DFT results

Crystal & Space group & Case & Method & Remark & Result \\
\hline
chromium monogermanide (CrGe) & - & (10$\bar{1}$0) slab, about 12 Å thick & r2SCAN meta-GGA & - & DOS near E$_{F}$ (about ±0.2 eV) 0.843 states/eV per atom \\
intermetallic AuBi & Fm$\bar{3}$m, no. 225 & - & WC & - & DOS near E$_{F}$ (about ±0.2 eV) 0.493 states/eV per atom; avg. Fermi velocity v$_{F}$ 12.78 10⁵ m/s \\
intermetallic PtCu$_{4}$ & I4/mmm, no. 139 & - & DFT (PBEsol) & - & DOS near E$_{F}$ (about ±0.2 eV) 0.347 states/eV per atom \\
intermetallic Mg$_{2}$Au$_{3}$Ag$_{3}$ & Immm, no. 71 & - & r2SCAN meta-GGA & - & DOS near E$_{F}$ (about ±0.2 eV) 0.277 states/eV per atom \\
intermetallic V$_{7}$Rh & I4/mmm, no. 139 & (100)-oriented surface, 4.2 Å film & r²SCAN+SOC & - & DOS near E$_{F}$ (about ±0.2 eV) 1.583 states/eV per atom \\
Ti3Ni3Ge2Si & P-62m & (10-10) surface, 5.3 Å film & DFT-LDA & - & DOS near E$_{F}$ (about ±0.2 eV) 1.287 states/eV per atom \\
scandium iridium silicide Sc$_{4}$Ir$_{2}$Si & - & (0001) slab, about 15 Å thick (on the ordered crystal's own axes) & DFT-LDA & - & DOS near E$_{F}$ (about ±0.2 eV) 0.555 states/eV per atom \\
intermetallic Nb$_{2}$MoCo & Fm$\bar{3}$m, no. 225 & - & optPBE-vdW & - & DOS near E$_{F}$ (about ±0.2 eV) 0.809 states/eV per atom; avg. Fermi velocity v$_{F}$ 3.340 10⁵ m/s; spin polarization near E$_{F}$ 35.52 %; maximum local spin moment 0.966 Bohr magnetons \\
MnFe2Ni2 & R-3m & (0001) surface, 4.0 Å film & r2SCAN meta-GGA & - & DOS near E$_{F}$ (about ±0.2 eV) 0.876 states/eV per atom; spin polarization near E$_{F}$ -67.89 %; maximum local spin moment 3.774 Bohr magnetons \\
tungsten molybdenum oxide WMo$_{2}$O$_{6}$ & P4$_{2}$/mnm, no. 136 & (001)-oriented surface, 8.1 Å film & HSE06 hybrid DFT & - & DOS near E$_{F}$ (about ±0.2 eV) 0.229 states/eV per atom \\
Ge2Si3C5 & Imm2 & sheet, 2 layers & HSE06 hybrid DFT & - & DOS near E$_{F}$ (about ±0.2 eV) 0.091 states/eV per atom \\
intermetallic LaHfAu$_{2}$Ga$_{2}$ & P$\bar{6}$m2, no. 187 & (11$\bar{2}$0)-oriented surface, 8.9 Å film & r2SCAN meta-GGA & - & DOS near E$_{F}$ (about ±0.2 eV) 0.740 states/eV per atom \\
CaCu2Al & R3m & (11-20) surface, 4.2 Å film & rev-vdW-DF2 & - & DOS near E$_{F}$ (about ±0.2 eV) 0.824 states/eV per atom \\
S1 Se3 Sn1 V1 & Pm, no. 6 & 2D form, 2 layers & DFT-LDA & - & DOS near E$_{F}$ (about ±0.2 eV) 0.571 states/eV per atom; maximum local spin moment 0.876 Bohr magnetons \\
palladium selenide Pd$_{5}$Se & C2/m, no. 12 & (010)-oriented surface, 10.8 Å film & WC & - & DOS near E$_{F}$ (about ±0.2 eV) 0.899 states/eV per atom \\
magnesium scandium iridium boride Mg$_{2}$Sc$_{2}$Ir$_{4}$B & I4/mmm, no. 139 & (101)-oriented surface, 9.4 Å film & r2SCAN meta-GGA & - & DOS near E$_{F}$ (about ±0.2 eV) 0.372 states/eV per atom \\
intermetallic SrGaBi & Pnma, no. 62 & (100)-oriented surface, 12.5 Å film & PBEsol+D3(BJ) & - & DOS near E$_{F}$ (about ±0.2 eV) 0.355 states/eV per atom \\
CaTi2Ga4 & I4/mmm & (100) surface, 10.2 Å film & r²SCAN+SOC & - & DOS near E$_{F}$ (about ±0.2 eV) 0.703 states/eV per atom \\
palladium aluminum silicide PdAl$_{4}$Si & R$\bar{3}$m, no. 166 & (11$\bar{2}$0)-oriented surface, 6.3 Å film & mTASK & doubtful & DOS near E$_{F}$ (about ±0.2 eV) 0.293 states/eV per atom \\
YbFe4Ge2 & P42/mnm & (001) surface, 9.4 Å film & r2SCAN meta-GGA & 4f moments left out & DOS near E$_{F}$ (about ±0.2 eV) 0.781 states/eV per atom; spin polarization near E$_{F}$ -31.29 %; maximum local spin moment 2.742 Bohr magnetons \\
tantalum diboride (TaB$_{2}$) & I4$_{1}$/amd, no. 141 & (110)-oriented surface, 11.2 Å film & HISS & - & DOS near E$_{F}$ (about ±0.2 eV) 0.189 states/eV per atom \\
Ge1 La6 Te5 & C2/m, no. 12 & (010)-oriented surface, 13.5 Å film & r2SCAN meta-GGA & - & DOS near E$_{F}$ (about ±0.2 eV) 0.610 states/eV per atom \\
intermetallic MgSc$_{4}$AgZn$_{2}$ & R$\bar{3}$m, no. 166 & (11$\bar{2}$0)-oriented surface, 11.9 Å film & optB88-vdW & - & DOS near E$_{F}$ (about ±0.2 eV) 1.124 states/eV per atom \\
intermetallic ScAuIn & P$\bar{6}$m2, no. 187 & - & r²SCAN+SOC & - & DOS near E$_{F}$ (about ±0.2 eV) 0.721 states/eV per atom; avg. Fermi velocity v$_{F}$ 4.324 10⁵ m/s \\
iron zirconium germanide Fe$_{6}$ZrGe$_{4}$ & R$\bar{3}$m, no. 166 & (0001)-oriented surface, 13.1 Å film & SOGGA & not the ground state & DOS near E$_{F}$ (about ±0.2 eV) 1.011 states/eV per atom; spin polarization near E$_{F}$ -11.32 %; maximum local spin moment 2.433 Bohr magnetons \\
intermetallic Ni$_{2}$CuIn & I$\bar{4}$m2, no. 119 & (100)-oriented surface, 3.7 Å film & DFT-LDA & - & DOS near E$_{F}$ (about ±0.2 eV) 1.221 states/eV per atom \\
scandium molybdenum carbide ScMoC$_{2}$ & P6$_{3}$/mmc, no. 194 & (11$\bar{2}$0)-oriented surface, 7.8 Å film & r²SCAN+rVV10 & - & DOS near E$_{F}$ (about ±0.2 eV) 0.560 states/eV per atom \\
intermetallic MgEr$_{2}$ & I4/mmm, no. 139 & (001)-oriented surface, 6.6 Å film & DFT (PBEsol) & doubtful & DOS near E$_{F}$ (about ±0.2 eV) 5.446 states/eV per atom; spin polarization near E$_{F}$ -81.69 % \\
yttrium rhodium silicide Y$_{2}$Rh$_{3}$Si & P6$_{3}$/mmc, no. 194 & (10$\bar{1}$0)-oriented surface, 4.7 Å film & r2SCAN meta-GGA & - & DOS near E$_{F}$ (about ±0.2 eV) 0.824 states/eV per atom \\
potassium tungsten sulfide K$_{3}$WS$_{4}$ & I$\bar{4}$3m, no. 217 & (001)-oriented surface, 15.2 Å film & r²SCAN+SOC & - & DOS near E$_{F}$ (about ±0.2 eV) 0.743 states/eV per atom \\
FePd5 & Cmmm & - & DFT (PBEsol) & - & DOS near E$_{F}$ (about ±0.2 eV) 0.931 states/eV per atom; spin polarization near E$_{F}$ -34.36 %; G$_{H}$ 73.92 GPa; VRH Young's modulus 197.6 GPa; maximum local spin moment 3.348 Bohr magnetons; Poisson's ratio from the Hill-averaged bulk and shear moduli 0.336 \\
Mg3Rh2Cu & P4/mmm & (110) surface, 8.9 Å film & optB88-vdW & - & DOS near E$_{F}$ (about ±0.2 eV) 0.500 states/eV per atom \\